DFT results

r²SCAN ΔSCF gives an In atom (with a share of the trapped electrons; neighbours O at 2.26, 2.32, 2.33 and 2.51 Å; nearest metal Zn at 2.93 Å; 1.63 Å from the defect) at an O vacancy (charge 0; the missing O was bonded to 1 In, 1 Ga and 1 Zn; nearest metals Zn at 1.5 Å, In at 1.6 Å, Ga at 2.6 Å, Ga at 3.3 Å and In at 3.7 Å) in a-InGaZnO4 (cooling rate 3 K/ps) (remark: not checked against measurements; a learned potential made the glass) an In 3d core-level shift (CLS) from the mean In binding energy in the pristine film of -0.29 eV.
LAK ΔSCF on r²SCAN geometries gives an In atom (neighbours O at 2.11, 2.14, 2.20, 2.23 and 2.37 Å; H at 1.92 Å; nearest metal Zn at 2.96 Å; 1.92 Å from the defect) at an O vacancy holding one H (charge -1; as H on metal; the missing O was bonded to 3 In and 1 Ga; nearest metals Ga at 1.8 Å, In at 2.2 Å, In at 2.4 Å, In at 2.5 Å and Ga at 3.4 Å) in amorphous InGaZnO_x (In/Ga/Zn molar ratio 2/1/2) (remark: not checked against measurements; a learned potential made the glass; it may ionize in a larger cell; metals trap two of the electrons, and in HSE06 such forms are almost never as stable as charge +1; without the cell's charged background, about 0.2 eV higher per unit of positive charge) an In 3d core-level shift (CLS) from the mean In binding energy in the pristine film of -0.42 eV.
HSE06 ΔSCF on r²SCAN geometries gives an In atom (with a share of the trapped electrons; neighbours O at 2.14, 2.16, 2.17 and 2.28 Å; nearest metal In at 2.95 Å; 1.53 Å from the defect) at an O vacancy with one H 3.4 Å away (charge -1; as H on metal; the missing O was bonded to 2 In, 1 Ga and 1 Zn; the metals nearest to the vacant site are In at 1.5 Å, In at 1.8 Å, In at 2.6 Å, In at 2.8 Å and Ga at 3.4 Å) in amorphous InGaZnO_x (In/Ga/Zn molar ratio 2/3/1) (remark: not checked against measurements; a learned potential made the glass; metals trap two of the electrons, and in HSE06 such forms are almost never as stable as charge +1; without the cell's charged background, about 0.2 eV higher per unit of positive charge) an In 3d core-level shift (CLS) from the mean In binding energy in the pristine film of -0.31 eV.
HSE06 ΔSCF on r²SCAN geometries gives an In atom (with a share of the trapped electrons; neighbours O at 2.11, 2.34, 2.43 and 2.64 Å; nearest metal In at 2.97 Å; 1.62 Å from the defect) at an O vacancy holding one H (charge -1; as H on metal; the missing O was bonded to 3 In and 1 Zn; nearest metals In at 1.6 Å, In at 2.0 Å, Zn at 2.1 Å, In at 2.7 Å and In at 3.4 Å) in amorphous InGaZnO_x (In/Ga/Zn molar ratio 5/1/3) (remark: not checked against measurements; a learned potential made the glass; it may ionize in a larger cell; metals trap two of the electrons, and in HSE06 such forms are almost never as stable as charge +1; without the cell's charged background, about 0.2 eV higher per unit of positive charge) an In 3d core-level shift (CLS) from the mean In binding energy in the pristine film of -0.02 eV.
r²SCAN ΔSCF on HSE06 geometries gives an In atom (bonded to 5 O at 2.06 to 2.31 Å and 1 F at 2.27 Å; bonded to the added F; 6.6 Å into the amorphous In3GaZn2O8 from the other interface) at an O vacancy with added 2 F (charge 0; 6.6 Å into the amorphous In3GaZn2O8 from the interface) in a stack of a-Al2O3 on a-In3GaZn2O8 (remark: atoms' shifts narrowly missed their lab check; one small model of the interface; includes a wider rearrangement of the stack) an In 3d core-electron binding energy shift (ΔCEBE), zeroed at the interior average of the amorphous In3GaZn2O8 film without the defect of 0.05 eV.
LAK ΔSCF on r²SCAN geometries gives an In atom (with a share of the trapped electrons; neighbours O at 2.18, 2.19, 2.20 and 2.46 Å; nearest metal Zn at 2.54 Å; 3.93 Å from the defect) at interstitial H (charge -1; as a hydroxyl; nearest metals Zn at 2.3 Å, Zn at 2.5 Å, In at 2.6 Å, In at 2.6 Å and In at 2.8 Å) in In-Zn-O in the amorphous phase (In:Zn at. ratio 1:2) (remark: not checked against measurements; a learned potential made the glass; it may ionize in a larger cell; metals trap two of the electrons, and in HSE06 such forms are almost never as stable as charge +1; includes a lasting rearrangement of the glass; without the cell's charged background, about 0.2 eV higher per unit of positive charge) an In 3d core-level shift (CLS) from the mean In binding energy in the pristine film of -0.79 eV.
PBEsol ΔSCF on HSE06 geometries gives an In atom (bonded to 1 H at 2.11 Å and 3 As at 2.56 to 2.58 Å; bonded to the added H; 8.0 Å into the In0.5Ga0.5As from the interface) at interstitial H (charge +1; 9.0 Å into the In0.5Ga0.5As from the interface) in a stack of Al2O3/As-terminated In0.5Ga0.5As(001) (remark: atoms' shifts narrowly missed their lab check; one small model of the interface; the alloy is an ordered stand-in) a XPS binding-energy shift of In 3d from the same atom's defect-free value of 0.63 eV, a contribution of initial-state effects to the indium 3d XPS shift compared with the same atom without the defect of 0.63 eV and an In 3d chemical shift due to final-state effects, relative to the same atom in the defect-free system of 0.00 eV.
r²SCAN ΔSCF predicts that an In atom (with a share of the trapped electrons; neighbours O at 2.08, 2.14, 2.23 and 2.28 Å; nearest metal In at 2.76 Å; 2.11 Å from the defect) at an O vacancy with one H 3.6 Å away (charge -1; as H on metal; the missing O was bonded to 2 In and 1 Zn; the metals nearest to the vacant site are In at 1.6 Å, In at 2.1 Å, In at 2.2 Å, Zn at 2.6 Å and Zn at 3.1 Å) in amorphous InGaZnO_x (In/Ga/Zn molar ratio 3/1/1) (remark: not checked against measurements; a learned potential made the glass; it may ionize in a larger cell; metals trap two of the electrons, and in HSE06 such forms are almost never as stable as charge +1; without the cell's charged background, about 0.2 eV higher per unit of positive charge) has an In 3d core-level shift (CLS) from the mean In binding energy in the pristine film of -0.40 eV.
LAK ΔSCF on r²SCAN geometries gives an In atom (with a share of the trapped electrons; neighbours O at 2.24, 2.25, 2.29, 2.31 and 2.61 Å; nearest metal Ga at 3.15 Å; 1.74 Å from the defect) at an O vacancy (charge 0; the missing O was bonded to 3 In and 1 Ga; nearest metals In at 1.7 Å, In at 2.0 Å, In at 2.4 Å, Ga at 2.4 Å and Ga at 3.4 Å) in In-Ga-O in the amorphous phase (In:Ga at. ratio 1:1) (remark: not checked against measurements; a learned potential made the glass) an In 3d core-level shift (CLS) from the mean In binding energy in the pristine film of -0.58 eV.
HSE06 ΔSCF on r²SCAN geometries predicts that an In atom (neighbours O at 2.03, 2.03 and 2.10 Å; H at 1.73 Å; nearest metal Zn at 3.25 Å; 1.73 Å from the defect) at an O vacancy holding one H (charge +1; as H on metal; the missing O was bonded to 2 In and 2 Zn; nearest metals Zn at 2.0 Å, In at 2.1 Å, In at 2.1 Å, Ga at 3.7 Å and Ga at 3.7 Å) in amorphous InGaZnO_x (In/Ga/Zn molar ratio 5/1/6) (remark: not checked against measurements; a learned potential made the glass; includes a lasting rearrangement of the glass; without the cell's charged background, about 0.2 eV higher per unit of positive charge) has an In 3d core-level shift (CLS) from the mean In binding energy in the pristine film of 0.01 eV.
LAK ΔSCF on r²SCAN geometries predicts that an In atom (neighbours O at 2.09, 2.09, 2.15, 2.17 and 2.19 Å; H at 1.92 Å; nearest metal In at 3.02 Å; 1.92 Å from the defect) at interstitial H (charge -1; as H on metal; nearest metals In at 1.9 Å, In at 1.9 Å, In at 2.4 Å, In at 3.1 Å and In at 3.2 Å) in amorphous In-Ga oxide (In:Ga = 3:1) (remark: not checked against measurements; a learned potential made the glass; usually not the lowest form at this charge; without the cell's charged background, about 0.2 eV higher per unit of positive charge) has an In 3d core-level shift (CLS) from the mean In binding energy in the pristine film of -0.67 eV.
r²SCAN ΔSCF on HSE06 geometries predicts that an In atom (bonded to 4 O at 1.99 to 2.42 Å and 1 N at 2.17 Å; bonded to the added N; 0.5 Å into the amorphous SiO2 from the interface) at an O vacancy with added N (charge -1; at the interface) in a stack of amorphous SiO2 on amorphous InGaZnO4 (remark: atoms' shifts narrowly missed their lab check; one small model of the interface; includes a wider rearrangement of the stack) has a XPS binding-energy shift of In 3d from the same atom's defect-free value of -0.04 eV.
r²SCAN ΔSCF gives an In atom (neighbours O at 2.04, 2.11, 2.16, 2.16, 2.25 and 2.36 Å; nearest metal In at 3.29 Å; 2.29 Å from the defect) at interstitial H (charge +1; as a hydroxyl; nearest metals In at 2.3 Å, In at 2.5 Å, In at 2.8 Å, In at 2.8 Å and In at 2.8 Å) in In-Ga-O in the amorphous phase (In:Ga at. ratio 2:1) (remark: not checked against measurements; a learned potential made the glass; without the cell's charged background, about 0.2 eV higher per unit of positive charge) an In 3d core-level shift (CLS) from the mean In binding energy in the pristine film of -0.16 eV.
PBEsol ΔSCF on HSE06 geometries gives an In atom (bonded to 6 O at 2.11 to 2.32 Å; 4.3 Å from the defect's centre; 2.1 Å into the amorphous In2O3 from the interface) at an In vacancy with added 3 H (charge +6; 3.0 Å into the amorphous In2O3 from the interface) in a stack of a-HfO2 on a-In2O3 (remark: atoms' shifts narrowly missed their lab check; one small model of the interface; includes a wider rearrangement of the stack; an unsure alignment) an In 3d core-electron binding energy shift (ΔCEBE), zeroed at the interior average of the amorphous In2O3 film without the defect of 0.47 eV, an initial-state In 3d CLS vs. the mean line of the defect-free a-In2O3 interior of 0.43 eV and an In 3d final-state shift, referenced to the mean peak position in the interior of the pristine amorphous In2O3 of 0.04 eV.
PBEsol ΔSCF on HSE06 geometries predicts that an In atom (bonded to 5 O at 2.05 to 2.32 Å and 1 H at 2.13 Å; bonded to the added H; 3.3 Å into the amorphous In3GaZn2O8 from the interface) at an O vacancy with added 2 H (charge +2; 1.3 Å into the amorphous In3GaZn2O8 from the interface) in a stack of a-HfO2 on a-In3GaZn2O8 (remark: atoms' shifts narrowly missed their lab check; one small model of the interface) has a XPS binding-energy shift of In 3d from the same atom's defect-free value of 0.43 eV, a contribution of initial-state effects to the indium 3d XPS shift compared with the same atom without the defect of 0.51 eV and an In 3d chemical shift due to final-state effects, relative to the same atom in the defect-free system of -0.08 eV.
PBEsol ΔSCF on r²SCAN geometries gives a vacancy on the indium sublattice adjacent to a phosphorus antisite on the indium site in zinc-blende InP (F-43m, cubic) (charge -1, atom: In with 4 P at 2.52 to 2.60 Å, 4.0 Å from the defect) (remark: such values missed their lab check, which had only other elements; one k-point can split like atoms by about 0.3 eV) an In 3d BE shift vs. pristine crystal of -0.50 eV.
LAK ΔSCF on r²SCAN geometries predicts that an In atom (with a share of the trapped electrons; neighbours O at 2.08, 2.16 and 2.24 Å; nearest metal Zn at 2.68 Å; 1.25 Å from the defect) at an O vacancy (charge 0; the missing O was bonded to 2 In and 2 Zn; nearest metals In at 1.2 Å, Zn at 2.0 Å, In at 2.5 Å, Zn at 2.7 Å and Zn at 3.6 Å) in In-Zn-O in the amorphous phase (In:Zn at. ratio 1:5) (remark: not checked against measurements; a learned potential made the glass) has an In 3d core-level shift (CLS) from the mean In binding energy in the pristine film of -0.31 eV.
LAK ΔSCF on r²SCAN geometries gives an In atom (with a share of the trapped electrons; neighbours O at 2.13, 2.16 and 2.22 Å; nearest metal In at 3.09 Å; 1.66 Å from the defect) at an O vacancy (charge 0; the missing O was bonded to 2 In and 2 Zn; nearest metals In at 1.7 Å, In at 2.0 Å, Zn at 2.1 Å, Zn at 2.5 Å and In at 3.6 Å) in In-Zn-O in the amorphous phase (In:Zn at. ratio 1:1) (remark: not checked against measurements; a learned potential made the glass) an In 3d core-level shift (CLS) from the mean In binding energy in the pristine film of -0.27 eV.
LAK ΔSCF on r²SCAN geometries gives an In atom (with a share of the trapped electrons; neighbours O at 2.08, 2.15 and 2.18 Å; nearest metal In at 2.85 Å; 2.3 Å from the defect) at an O vacancy holding one H (charge -1; as H on metal; the missing O was bonded to 1 In and 2 Ga; nearest metals Ga at 1.9 Å, Ga at 2.0 Å, In at 2.3 Å, In at 3.0 Å and Zn at 3.5 Å) in amorphous InGaZnO_x (In/Ga/Zn molar ratio 2/1/1) (remark: not checked against measurements; a learned potential made the glass; it may ionize in a larger cell; metals trap two of the electrons, and in HSE06 such forms are almost never as stable as charge +1; without the cell's charged background, about 0.2 eV higher per unit of positive charge) an In 3d core-level shift (CLS) from the mean In binding energy in the pristine film of -0.56 eV.
LAK ΔSCF on r²SCAN geometries predicts that an In atom (neighbours O at 2.07, 2.17, 2.19 and 2.20 Å; H at 1.87 Å; nearest metal In at 3.04 Å; 1.87 Å from the defect) at interstitial H (charge -1; as H on metal; nearest metals In at 1.9 Å, In at 2.0 Å, Zn at 2.7 Å, In at 3.2 Å and In at 3.4 Å) in amorphous In-Zn oxide (In:Zn = 5:1) (remark: not checked against measurements; a learned potential made the glass; usually not the lowest form at this charge; without the cell's charged background, about 0.2 eV higher per unit of positive charge) has an In 3d core-level shift (CLS) from the mean In binding energy in the pristine film of 0.25 eV.
r²SCAN ΔSCF gives an In atom (neighbours O at 2.07, 2.08, 2.12, 2.17 and 2.21 Å; nearest metal In at 3.12 Å; 2.23 Å from the defect) at an O vacancy (charge +2; the missing O was bonded to 3 In; nearest metals In at 2.0 Å, In at 2.1 Å, In at 2.2 Å, In at 3.4 Å and In at 3.6 Å) in amorphous In2O3 (remark: not checked against measurements; a learned potential made the glass; without the cell's charged background, about 0.2 eV higher per unit of positive charge) an In 3d core-level shift (CLS) from the mean In binding energy in the pristine film of 0.06 eV.
HSE06 ΔSCF on r²SCAN geometries predicts that a metal with a share of the trapped electrons at an O vacancy (charge 0) in In-Ga-O in the amorphous phase (In:Ga at. ratio 1:2) (remark: not checked against measurements; a learned potential made the glass; some sites may ionize in a larger cell; some sites include a lasting rearrangement of the glass) has an average In 3d binding energy shift for 25 sites occupied by In, with respect to the In average in the defect-free film of -0.36 eV, a lowest In 3d binding energy shift among 25 In sites with respect to the In average in the defect-free film of -1.26 eV, an In 3d core-level binding energy shift relative to the In average in the defect-free film (maximum over 25 sites where the atom is In) of 0.02 eV, a 1-standard-deviation spread of the In 3d XPS chemical shift over the 25 sites at which that atom is indium of 0.34 eV, an In 3d XPS binding-energy shift from the element's average in the defect-free film (mean over the 5 sites 3-fold coordinated by O) of -0.12 eV and an In 3d XPS binding-energy shift from the element's average in the defect-free film (mean over the 14 sites 4-fold coordinated by O) of -0.44 eV.
LAK ΔSCF on r²SCAN geometries predicts that an In atom (with a share of the trapped electrons; neighbours O at 2.20, 2.28 and 2.45 Å; H at 2.43 Å; nearest metal Zn at 3.08 Å; 1.79 Å from the defect) at an O vacancy holding one H (charge -1; as H on metal; the missing O was bonded to 2 In, 1 Ga and 1 Zn; nearest metals In at 1.8 Å, In at 2.2 Å, Ga at 2.4 Å, Zn at 2.8 Å and Zn at 3.4 Å) in amorphous In-Ga-Zn oxide (In:Ga:Zn = 2:1:3) (remark: not checked against measurements; a learned potential made the glass; it may ionize in a larger cell; metals trap two of the electrons, and in HSE06 such forms are almost never as stable as charge +1; includes a lasting rearrangement of the glass; without the cell's charged background, about 0.2 eV higher per unit of positive charge) has an In 3d core-level shift (CLS) from the mean In binding energy in the pristine film of -0.45 eV.